Simulation summary

At the PET-OMAD-S (machine-learned potential) level, tetragonal Al₂NaZn₂ [I4/mmm] (+3.6% shear strain between [001] and [110]) shows a strain-induced change in total energy of 2.110 meV per atom and a τ_shear of 0.986 GPa.